Computed values

* RuSi [Pm3̄m], interstitial Ti diffusion: r2SCAN meta-GGA (remark: not checked against measurements) 3D migration barrier 2.39 eV, formation energy of the highest transition state for Ti migration, referenced to bulk Ti 7.90 eV, energy cost of the true interstitial over the most stable form, where it replaces a host atom on its site 1.93 eV, E_m for the direct interstitial mechanism, solute never residing on a host site 0.71 eV
* TiSi₂ [Fddd], Y_Si: PBEsol on r2SCAN geometries (remark: not checked against measurements) dissolution energy of Y with elemental bulk Y and Si as reference states 2.47 eV
* O interstitial near the amorphous HfO₂/amorphous Al₂O₃ interface, 1.7 Å into the amorphous Al2O3 from interface 1, bonded to 2 Al + 1 Hf at charge +2, bonded to 3 Al at charge -2: TASK (remark: one site in one model; the defect moves or rebonds away from this site; its depth differs with its charge; the same calculation in HSE06 missed its lab check) defect effective U parameter centered on charge state +1 0.02 eV, defect effective U parameter centered on charge state 0 1.02 eV
* Si(110) surface with each topmost Si atom bonded to one H atom, etch step (*Si)(*SiH)2SiI + I2(g) → (*Si)(*SiH)SiI2 + *SiHI (I2 breaking the Si-Si chain bond), 1.25 nm² cell: r2SCAN+rVV10 ΔZPE‡ (relative to the adsorbed state) 0.02 eV, ΔZPE (separated reactants → TS) 0.02 eV, ZPE correction to E_ads (before reaction) 0.01 eV, ΔE_ZPE for forming the product from the separated reactants 0.03 eV
* uncovered (111) face of iridium, surface Ir atom (bonded to 9 Ir, and to C of the adsorbate; 0.1 Å above the adsorbate-free surface's top heavy atom) beside the adsorbed product of the step Cu(acac)2 → Cu(acac)* + acac*, coverage 0.98 per nm²: r2SCAN on r2SCAN+rVV10 geometries (remark: the product may have lower forms) ground-state Bader charge of Ir 0.04 e, Bader charge on Ir in the core-hole state, including the charge of the hole -0.12 e
* added helium atom in amorphous Ti₃₇Al₂₇C₃₆, in one cell, at the most stable site, with nearby atoms Al 1.98, C 2.38, Ti 3.09 Å away, without zero-point energy: RPBE on rescaled r2SCAN geometries (remark: not checked against measurements; a learned potential made the glass) ΔE_sol,min per atom (He gas reference) 1.40 eV
* gaseous Cu(P(CH2)(CH3)2)(acac), acac: acetylacetonate: ωB97X-D3(BJ) μ 2.29 D
* ZnF₂(110) surface, reaction Zn(N2H4)2* + 2 F* → Zn vacancy + ZnF2(N2H4)2(g) at a top Zn atom (originally bonded to 5 F), 1.65 nm² cell: ωB97M-V//r2SCAN+rVV10 (remark: not checked against measurements; a state may be metastable) energy change on desorption of the etch product 4.72 eV
* product complex of the gas-phase abstraction Ru(CH2CHCH2)2(cod) + CH3 → Ru(cyclo[CH2CH2CHCHCH2CHCHCH])(CH2CHCH2)2 + CH4, doublet; cod: 1,5-cyclooctadiene: ωB97M-V//ωB97X-D3(BJ) (remark: not checked against measurements) relative enthalpy ΔH at 298 K (isolated reactants taken as zero) -60.1 kJ mol⁻¹
* zincblende GaAs [F4̄3m], Feᵢ, charge +1, spin 3/2, about C3v symmetry, nucleus: As with 4 Ga at 2.47 to 2.53 Å and 1 Fe at 2.78 Å, 2.78 Å from the atom with the most spin, mean of 3 alike: HSE06 hybrid DFT quadrupole coupling constant e²qQ/h of ⁷⁵As 20.2 MHz, asymmetry parameter of the electric-field-gradient (EFG) tensor 0.83, site spin magnetisation (Voronoi-cell integration) 0.014 electrons, s contribution to the site's PAW-sphere spin magnetisation 0.004 electrons, p-orbital spin population in the atom's PAW sphere 0.007 electrons
* a 2-atom Co cluster on bare InP(110), lowest form found, including any reaction with the surface: DFT (PBEsol) (remark: the same calculation in r2SCAN+rVV10 missed its lab check; an atom lies within the surface; it reacts with the surface, and a lower structure may well be missing) island binding energy per atom with respect to well-separated adatoms (> 0 if bound) 0.57 eV
* Li-doped ZnSe (F-43m, 6.25% of Zn sites substituted, 1.4×10²¹ cm⁻³), periodic array of neutral dopants, at the undoped r2SCAN lattice, no spin-orbit coupling: HSE06 on r2SCAN geometries (remark: not checked against measurements) rms hole–impurity matrix element times supercell volume at momentum transfer 0.78 Å⁻¹, 0.21 eV from the band edge 30 eV Å³
* 3C-SiC [F4̄3m], Cᵢ, net spin 0 μB at charge +2 and 1 μB at charge +1: DD-r2SCAN mass-weighted structural difference ΔQ = (Σ m_i ΔR_i²)^½ between charge states +2 and +1 1.06 amu^½ Å, ΔR_max between charge states +2 and +1 0.08 Å
* F on O's site in amorphous In2O3, at an O site originally bonded to In at 2.09 Å, In at 2.10 Å, In at 2.17 Å: r2SCAN meta-GGA (remark: a learned potential made the glass; not checked against measurements; one site in one model) Fermi level, counted upwards from the conduction band minimum, at which the ion takes two electrons and parts into a neutral O vacancy and a distant ion (charge +1) 1.36 eV
* InAs [F4̄3m], in uniaxial strain normal to (100), lateral lattice held: r2SCAN meta-GGA Cauchy stress at 1.2% tensile strain 0.98 GPa, Cauchy stress at 3% tensile strain 2.39 GPa, Cauchy stress at 6% tensile strain 4.61 GPa, Cauchy stress at 9% tensile strain 6.61 GPa, Cauchy stress at 12% tensile strain 8.43 GPa, Cauchy stress at 15% tensile strain 10.0 GPa
* Ge(100)-p(2×2) (clean, buckled dimers), surface Ge atom (bonded to 3 Ge, and to C of the adsorbate; 0.4 Å below the adsorbate-free surface's top heavy atom) beside the adsorbed product of the step InMe3 → InMe2* + Me*, coverage 0.78 per nm²: r2SCAN on r2SCAN+rVV10 geometries (remark: the product may have lower forms) ground-state Bader charge of Ge 0.42 e, Bader charge on Ge in the core-hole state, including the charge of the hole 0.10 e
* intermediate in the aqueous cleavage of the Si-Si bond of Si(OH)3-SiH2CH3 (a cluster model of carbon-doped silicon) by HF, 3 further explicit waters, etchant at 1 mol/L, associative path; at this point: adduct: ωB97M-V/SMD//B3LYP-D4 Si-Si WBO (bond to leaving group) 0.88, IAO net charge q(Si) of the central atom 1.54 e, net atomic charge of the leaving Si from IAO population analysis 0.52 e, Si-F WBO (newly formed bond) 0.43
* gaseous Y(MeCp)2, name: bis(methylcyclopentadienyl)yttrium: binary-encounter-Bethe (BEB) theory on G0W0 levels//ωB97X-D3(BJ) (remark: not checked against measurements) Maxwellian electron-impact ionization rate coefficient at T_e = 2 eV 5.5e-15 m³/s, Maxwellian electron-impact ionization rate coefficient at T_e = 3 eV 2.1e-14 m³/s, Maxwellian electron-impact ionization rate coefficient at T_e = 5 eV 8.1e-14 m³/s, Maxwellian electron-impact ionization rate coefficient at T_e = 10 eV 3.1e-13 m³/s
* wurtzite AlN [P63mc], Sc on Al's site next to a vacancy of Al, in its lowest form at each charge: DD-r2SCAN (remark: not checked against measurements) relaxation volume (charge state -2, electron reservoir at the VBM) 11.2 Å^3, relaxation volume of the defect with charge -2, electron chemical potential at the CBM -2.8 Å^3, ∂E^f/∂ε_biax, (001) plane, tensile ε > 0, q = -2, E_F = VBM -601 meV/%, lowest slope of formation energy vs. tensile strain among defect orientations, uniaxial stress along [100], charge -2, Fermi level at the valence band maximum -223 meV/%, upper limit over orientations of the formation energy vs. tensile strain slope, uniaxial stress along [100], charge -2, Fermi energy at the valence band edge -203 meV/%
* amorphous In-Ga oxide (In:Ga = 3:1), In atom (bonded to 6 O at 2.09 to 2.24 Å), defect-free, quenched sample 8: HSE06 on r2SCAN geometries (remark: such values missed their lab check, which had only other elements; a learned potential made the glass) indium-115 quadrupolar coupling C_Q -171 MHz
* GaN(101̄0) with coadsorbed OH (one on each surface Ga) and H (one on each surface N), etch step *NH + HF(g) → F (on 1 Ga) + *NH-H (HF splitting its H-F bond), 0.99 nm² cell: transition-state theory on rev-vdW-DF2//r2SCAN+rVV10 (remark: not checked against measurements) decadic logarithm of the barrier-crossing frequency per vacant site in s⁻¹ from the gas at 1 Torr and 250 °C -7.2, decadic logarithm of the barrier-crossing frequency per vacant site in s⁻¹ from the gas at 1 Torr and 600 °C -3.3, log10 of the elementary-step rate constant in s⁻¹ from the adsorbed state at T = 25 °C -16.8, log10 of the elementary-step rate constant in s⁻¹ from the adsorbed state at T = 250 °C -4.2, log10 of the elementary-step rate constant in s⁻¹ from the adsorbed state at T = 600 °C 2.6
* zircon-type HfSiO₄, Ni_Hf, in its lowest form at each charge: DD-r2SCAN (remark: the supercell may bias an open shell's anisotropy; not checked against measurements) ∂E^f/∂ε_biax, (001) plane, tensile ε > 0, q = -2, E_F = VBM 36 meV/%, lowest slope of formation energy vs. tensile strain among defect orientations, uniaxial stress along [100], charge -2, Fermi level at the valence band maximum 16 meV/%, upper limit over orientations of the formation energy vs. tensile strain slope, uniaxial stress along [100], charge -2, Fermi energy at the valence band edge 18 meV/%
* InGaZnO₄ [P2/m], Ga_Zn–Li_Zn center, Ga and Zn ordered in rows, charge +1, spin 1/2, about C1 symmetry, nucleus: O with 1 Ga at 1.92 Å, 1 Li at 2.01 Å and 1 Zn at 2.04 Å, with the most spin: PBEsol on HSE06 geometries isotropic ¹⁷O HFCC -22.3 MHz, ¹⁷O dipolar hyperfine coupling T (A∥ = a_iso + 2T) -78.4 MHz, eQV_zz/h at the ¹⁷O nucleus -6.92 MHz, site spin magnetisation (Voronoi-cell integration) 0.528 electrons
* o-HfO₂ [Pca2₁], La_Hf–Mg_Hf center, charge 0, spin 1/2, about C1 symmetry, nucleus: Hf with 7 O at 2.02 to 2.25 Å, 4.59 Å from the atom with the most spin: DD-PBE0 on HSE06 geometries (remark: the electron may be partly the host's own; the isotropic part lacks core polarization) Hf-177 isotropic HFCC 4.86 MHz, ¹⁷⁷Hf anisotropic hyperfine parameter b (A∥ = a + 2b) 1.39 MHz
* the aqueous equilibrium [Y(C2H3O2)(H2O)6]²⁺ ⇌ [Y(C2H3O2)(OH)(H2O)5]⁺ + H⁺, ligand, in any protonation state: acetate: r2SCAN-D4/SMD//B3LYP-D4 with no outer waters and a literature proton hydration energy (remark: the same calculation in ωB97M-V/SMD missed its lab check; the method's mean absolute error on like measurements is 4.0 log units) pKa value at 25 °C 8.3
* theta-Al2O3 [C2/m], vacancy of Al next to interstitial H, charge 0, spin 1, on the Al site with 4 O at a mean 1.77 Å, about C1 symmetry, nucleus: O with 3 Al at 1.80 to 1.94 Å, 3.05 Å from the atom with the most spin: HSE06 hybrid DFT p-orbital spin population in the atom's PAW sphere 0.430 electrons
* quartz (SiO₂) [P3₂21], Ge_Si–Mg_Si center, in its lowest form at each charge: DD-r2SCAN (remark: depends on the cell's size; not checked against measurements) lowest eigenvalue of the elastic dipole tensor in charge state 0 (positive for lattice expansion) -12.3 eV, intermediate principal elastic dipole component, charge 0 (sign convention: positive = expansive) 9.3 eV, elastic dipole tensor, max. principal value (q = 0, > 0 for expansion) 17.7 eV
* AgCl(100), reaction Ag* + Cl* + pyridine(g) → Ag vacancy + AgCl(py)(g) (py = pyridine) at a top Ag atom (originally bonded to 4 Cl), 1.81 nm² cell: HSE06-D3(BJ)//r2SCAN+rVV10 (remark: not checked against measurements; the whole slab distorted, so it may not be the real surface) overall reaction energy per removed atom 1.50 eV
* a-InZnO (In:Zn = 1:5), Zn atom (bonded to 3 O; to 4 O without the defect; 2.25 Å from the defect) at an O vacancy (charge +2; the missing O was bonded to 4 Zn; nearest metals Zn at 2.0 Å, Zn at 2.1 Å, Zn at 2.3 Å, Zn at 2.5 Å and Zn at 3.3 Å): HSE06 on r2SCAN geometries (remark: such values missed their lab check; a learned potential made the glass; includes a lasting rearrangement of the glass) ⁶⁷Zn quadrupolar coupling constant C_Q 49.6 MHz
* amorphous multicomponent oxide with In, Ga and Zn cations in a mole ratio of 5:1:3, In atom (bonded to 6 O; 3.70 Å from the defect) at interstitial H (charge -1; as H on metal; nearest metals In at 1.8 Å, In at 1.9 Å, Zn at 2.8 Å, Ga at 2.9 Å and Zn at 3.2 Å): LAK on r2SCAN geometries (remark: such values missed their lab check, which had only other elements; a learned potential made the glass; usually not the lowest form at this charge) indium-115 quadrupolar coupling C_Q -150 MHz
* MgCp2 adsorbed on bare TiN(100), coverage 0.86 per nm², intact: rev-vdW-DF2 (remark: the same calculation in r2SCAN+rVV10 missed its lab check; partly dissociated, with a bond stretched by over 18%) adsorption energy E_ads (negative = exothermic) -0.88 eV
* an O vacancy near the interface of SiO2 on Si0.75Ge0.25(001) strained to Si, 5.7 Å into the amorphous SiO2 from interface 1, total charge 0, reaction: Si-Si + HF → Si-F + H-Si: HSE06 hybrid DFT (remark: one path at one site in one model; an end point may not be fully relaxed; not checked against measurements) E_TS relative to neutral site + HF(g) 1.46 eV, E_FS − E(site⁰) − E(HF, gas) -2.41 eV